First-principles data

Crystal	Space group	System	Functional	Result
ilmenite-type ZnTiO3	R-3	-	r2SCAN meta-GGA	incompressibility 194 GPa
monoclinic Ca2Pt2Ge	C2/c, monoclinic	(110) surface	r2SCAN meta-GGA	E_vac − EF 2.41 eV
hexagonal NiNb3S6	P6322, hexagonal	-	r2SCAN meta-GGA	magnetic moment 0.00 μB/atom
orthorhombic W2FeB2	Immm, orthorhombic	-	r2SCAN meta-GGA	incompressibility 319 GPa